Calculated properties

formula, symmetry, system, theory, remark, electron-phonon resistivity at 300 K [uOhm cm]
Mo2SiP, No. 99, -, GGA-PBEsol, -, 16
NbMo5, P4/mmm, -, GGA-PBEsol, -, 5
titanium tantalum silicide Ti3Ta3Si4, No. 38, -, r²SCAN, -, 24
intermetallic NiPd4Al5, No. 123, in the NiCu4Al5 lattice, GGA-PBEsol, -, 6
yttrium silver silicide YAgSi, No. 186, -, r²SCAN, doubtful, 50
scandium molybdenum tin nitride ScMoSnN, No. 186, -, GGA-PBEsol, -, 27
intermetallic Ba2SrCaCu, No. 123, -, GGA-PBEsol, -, 48
BaPtGa, P-6m2, -, GGA-PBEsol, -, 38
zirconium tungsten vanadium nitride ZrWVN2, No. 9, -, r²SCAN, -, 60
intermetallic TiMoIr3Co3, No. 115, -, r²SCAN, -, 15
LaYNi4In2, P-6m2, -, GGA-PBEsol, -, 23
zirconium ruthenium phosphide ZrRu6P4, No. 187, -, GGA-PBEsol, -, 53